{"formula": "Na2MgMn2P2F2", "sg": "I4/mmm", "case": "(001) surface", "xc": "r²SCAN", "remark": "may be polar", "surface energy γ [J m-2]": 1.4}
{"formula": "FeMoCl6", "sg": "P-62m", "case": "(10-10) surface", "xc": "r2SCAN+U+rVV10", "VBM depth below vacuum [eV]": 7.6}